[r2SCAN+rVV10] ordered MgTe0.5S0.5 (R3m): F_vib including zero-point energy at 50 K = 36 meV atom⁻¹, F_vib including zero-point energy at 100 K = 32 meV atom⁻¹, F_vib including zero-point energy at 200 K = 14 meV atom⁻¹, F_vib including zero-point energy at 298 K = -14 meV atom⁻¹, F_vib including zero-point energy at 600 K = -141 meV atom⁻¹, F_vib including zero-point energy at 1000 K = -370 meV atom⁻¹